Computed values

## NbWIrPt (space group Pmmm)
r2SCAN results
calculated band-gap energy (incl. SOC): 0.00 eV

## SrPd2Bi2 (space group P21/m)
HSE06 results
calculated band-gap energy (incl. SOC): 0.00 eV
experiment: SrPd2Bi2 (CaBe2Ge2 type, P4/nmm): band gap 0 eV (a metal, no gap)

## W3Cr5 (space group Amm2)
r2SCAN results
calculated band-gap energy (incl. SOC): 0.00 eV

## Ca2Pt5Ge3 (space group Ibam)
r2SCAN results
calculated band-gap energy (incl. SOC): 0.00 eV

## Hf4NbSn3 (space group I4/mcm)
r2SCAN results
calculated band-gap energy (incl. SOC): 0.00 eV

## Sc2TlP (space group R-3m)
r2SCAN results
calculated band-gap energy (incl. SOC): 0.00 eV

## FeNi5Pt6 (space group Cmmm)
r2SCAN results
calculated band-gap energy (incl. SOC): 0.00 eV

## Pt5AlSb (space group P4/mmm)
HSE06 results
calculated band-gap energy (incl. SOC): 0.00 eV

## InSnSe3 (space group P-1)
HSE06 results
calculated band-gap energy (incl. SOC): 0.00 eV

## Mn3Cr2Te8 (space group P-3m1)
r2SCAN+rVV10 results
calculated band-gap energy (incl. SOC): 0.00 eV

## Ir5PdAl6 (space group Cmmm)
r2SCAN results
calculated band-gap energy (incl. SOC): 0.00 eV

## Rb2Hg2Bi (space group Immm)
r2SCAN+rVV10 results
calculated band-gap energy (incl. SOC): 0.00 eV